DFT results

compound	system	theory	remark	Vineyard attempt frequency (along [010]) [THz]	magnitude of the saddle's imaginary frequency (along [010]) [THz]
Pd adatom on the Si-terminated (100) surface of MnP-type PdSi	ideal cut	r2SCAN	not checked against measurements; its lowest form is Pd on Si's site plus Si adatom; a lower form of the defect may exist; may not be converged with the cell's size; another, rearranged cut of this plane is lower; this ideal face wouldn't be stable in equilibrium	19	2.0